Calculations on an isolated neutral Ta–Hg atom pair (lowest electronic state found, relative to the separated-atom limit) with scalar-relativistic CCSD(T) (remark: not checked against measurements; lacks spin-orbit coupling, which matters here) yield a pair interaction energy at an interatomic distance of 2.2 Å of 2.080 eV, a pair interaction energy at an interatomic distance of 2.4 Å of 0.672 eV, a pair interaction energy at an interatomic distance of 2.6 Å of 0.075 eV and a pair interaction energy at an interatomic distance of 2.8 Å of -0.139 eV.